formula; symmetry; case; method; remark; result
CaPb₃; Pm3̄m; at the r2SCAN equilibrium geometry; LAK; the lattice has imaginary phonons at 295 K in one or more functionals; "areal ballistic conductance for transport normal to the (001) plane 0.287 ×10¹⁵ S/m²; areal ballistic conductance for transport normal to the (110) plane 0.310 ×10¹⁵ S/m²; areal ballistic conductance for transport normal to the (111) plane 0.316 ×10¹⁵ S/m²"
Ba₅Al₅Sn; P6̄m2; at the r2SCAN equilibrium geometry; r2SCAN + SOC; -; "areal ballistic conductance for transport normal to the (0001) plane 0.124 ×10¹⁵ S/m²; areal ballistic conductance for transport normal to the (101̄0) plane 0.151 ×10¹⁵ S/m²; areal ballistic conductance for transport normal to the (112̄0) plane 0.158 ×10¹⁵ S/m²; areal ballistic conductance for transport normal to the (101̄1) plane 0.160 ×10¹⁵ S/m²"
CrB-type VB; -; -; RPBE; not checked against measurements; "areal ballistic conductance for transport normal to the (111) plane 0.543 ×10¹⁵ S/m²; orientation-averaged ballistic conductance per unit area 0.563 ×10¹⁵ S/m²"
A15 Mo₃Ge; Pm3̄n; at the r2SCAN equilibrium geometry; DFT-HSE06; -; "areal ballistic conductance for transport normal to the (001) plane 0.818 ×10¹⁵ S/m²; areal ballistic conductance for transport normal to the (110) plane 0.783 ×10¹⁵ S/m²; areal ballistic conductance for transport normal to the (111) plane 0.785 ×10¹⁵ S/m²"
BaPtAs₂; Cmcm; crystal structure from r2SCAN, cell edges c, a, b in order of increasing length; r2SCAN + SOC; -; areal ballistic conductance for transport normal to the (111) plane 0.368 ×10¹⁵ S/m²
Lu₂Pd₂In; P4/mbm; at the r2SCAN equilibrium geometry; r2SCAN + SOC; -; "areal ballistic conductance for transport normal to the (001) plane 0.396 ×10¹⁵ S/m²; areal ballistic conductance for transport normal to the (100) plane 0.320 ×10¹⁵ S/m²; areal ballistic conductance for transport normal to the (110) plane 0.304 ×10¹⁵ S/m²; areal ballistic conductance for transport normal to the (101) plane 0.420 ×10¹⁵ S/m²; areal ballistic conductance for transport normal to the (111) plane 0.416 ×10¹⁵ S/m²"
BaPdAs; P6̄m2; at the r2SCAN equilibrium geometry; LAK; without dispersion, so weakly bound layers or chains may lie too far apart; "areal ballistic conductance for transport normal to the (0001) plane 0.0985 ×10¹⁵ S/m²; areal ballistic conductance for transport normal to the (101̄0) plane 0.481 ×10¹⁵ S/m²; areal ballistic conductance for transport normal to the (112̄0) plane 0.489 ×10¹⁵ S/m²; areal ballistic conductance for transport normal to the (101̄1) plane 0.387 ×10¹⁵ S/m²"
HfIrGe; Pnma; r²SCAN geometry, b < a < c setting; DFT-HSE06; -; "areal ballistic conductance for transport normal to the (001) plane 0.423 ×10¹⁵ S/m²; areal ballistic conductance for transport normal to the (100) plane 0.340 ×10¹⁵ S/m²; areal ballistic conductance for transport normal to the (010) plane 0.376 ×10¹⁵ S/m²; areal ballistic conductance for transport normal to the (110) plane 0.358 ×10¹⁵ S/m²; areal ballistic conductance for transport normal to the (101) plane 0.394 ×10¹⁵ S/m²; areal ballistic conductance for transport normal to the (011) plane 0.402 ×10¹⁵ S/m²"
CaAuIn₂; Cmcm; r2SCAN-optimized geometry with lattice parameters a < c < b; r2SCAN + SOC; -; "areal ballistic conductance for transport normal to the (001) plane 0.333 ×10¹⁵ S/m²; areal ballistic conductance for transport normal to the (100) plane 0.399 ×10¹⁵ S/m²; areal ballistic conductance for transport normal to the (010) plane 0.308 ×10¹⁵ S/m²; areal ballistic conductance for transport normal to the (110) plane 0.387 ×10¹⁵ S/m²; areal ballistic conductance for transport normal to the (101) plane 0.391 ×10¹⁵ S/m²; areal ballistic conductance for transport normal to the (011) plane 0.337 ×10¹⁵ S/m²"
YRuGa₃; Pm3̄m; at the r2SCAN equilibrium geometry; LAK; -; "areal ballistic conductance for transport normal to the (001) plane 0.355 ×10¹⁵ S/m²; areal ballistic conductance for transport normal to the (110) plane 0.332 ×10¹⁵ S/m²; areal ballistic conductance for transport normal to the (111) plane 0.327 ×10¹⁵ S/m²"
CaCu₄In; F4̄3m; at the r2SCAN equilibrium geometry; DFT-PBEsol; -; "areal ballistic conductance for transport normal to the (001) plane 0.610 ×10¹⁵ S/m²; areal ballistic conductance for transport normal to the (110) plane 0.661 ×10¹⁵ S/m²; areal ballistic conductance for transport normal to the (111) plane 0.652 ×10¹⁵ S/m²"
Hf₂Al; I4/mcm; at the r2SCAN equilibrium geometry; LAK; -; "areal ballistic conductance for transport normal to the (001) plane 0.704 ×10¹⁵ S/m²; areal ballistic conductance for transport normal to the (100) plane 0.431 ×10¹⁵ S/m²; areal ballistic conductance for transport normal to the (110) plane 0.422 ×10¹⁵ S/m²; areal ballistic conductance for transport normal to the (101) plane 0.643 ×10¹⁵ S/m²; areal ballistic conductance for transport normal to the (111) plane 0.597 ×10¹⁵ S/m²"
LaHg3; P63/mmc; r2SCAN structure; DFT-PBEsol; -; "areal ballistic conductance for transport normal to the (0001) plane 0.490 ×10¹⁵ S/m²; areal ballistic conductance for transport normal to the (101̄0) plane 0.495 ×10¹⁵ S/m²; areal ballistic conductance for transport normal to the (112̄0) plane 0.504 ×10¹⁵ S/m²; areal ballistic conductance for transport normal to the (101̄1) plane 0.488 ×10¹⁵ S/m²"
BaPdSi₃; I4mm; at the r2SCAN equilibrium geometry; DFT-PBEsol; -; "areal ballistic conductance for transport normal to the (001) plane 0.343 ×10¹⁵ S/m²; areal ballistic conductance for transport normal to the (100) plane 0.536 ×10¹⁵ S/m²; areal ballistic conductance for transport normal to the (110) plane 0.546 ×10¹⁵ S/m²; areal ballistic conductance for transport normal to the (101) plane 0.518 ×10¹⁵ S/m²; areal ballistic conductance for transport normal to the (111) plane 0.534 ×10¹⁵ S/m²"
ScPdGe; P6̄2m; at the r2SCAN equilibrium geometry; DFT-r2SCAN; -; "areal ballistic conductance for transport normal to the (0001) plane 0.595 ×10¹⁵ S/m²; areal ballistic conductance for transport normal to the (101̄0) plane 0.419 ×10¹⁵ S/m²; areal ballistic conductance for transport normal to the (112̄0) plane 0.420 ×10¹⁵ S/m²; areal ballistic conductance for transport normal to the (101̄1) plane 0.585 ×10¹⁵ S/m²"
LuRh₃B₂; P6/mmm; -; r2SCAN + SOC; not checked against measurements; "areal ballistic conductance for transport normal to the (0001) plane 0.973 ×10¹⁵ S/m²; areal ballistic conductance for transport normal to the (101̄0) plane 0.318 ×10¹⁵ S/m²; areal ballistic conductance for transport normal to the (112̄0) plane 0.323 ×10¹⁵ S/m²; areal ballistic conductance for transport normal to the (101̄1) plane 0.829 ×10¹⁵ S/m²; orientation-averaged ballistic conductance per unit area 0.592 ×10¹⁵ S/m²"